r²SCAN on HSE06 geometries run on wurtzite AlN, Zr(Al)-Si(Al) pair, charge 0, spin 1, about C1 symmetry, nucleus: Al with 4 N at 1.84 to 1.91 Å, 3.19 Å from the atom with the most spin (remark: the sign means little, as η is near 1) finished: quadrupole coupling eQVzz/h of ²⁷Al = 3.22 MHz
HSE run on sapphire (Al2O3), Be(Al), charge 0, spin 1/2, about C1 symmetry, nucleus: Al with 6 O at 1.82 to 1.97 Å, 1.87 Å from the atom with the most spin finished: quadrupole coupling eQVzz/h of ²⁷Al = -2.21 MHz, field-gradient asymmetry η = 0.25, net spin on the atom (in its Voronoi cell) = -0.008 electrons, net s spin on the atom (in its PAW sphere) = -0.003 electrons, net p spin on the atom (in its PAW sphere) = -0.005 electrons, net d spin on the atom (in its PAW sphere) = -0.001 electrons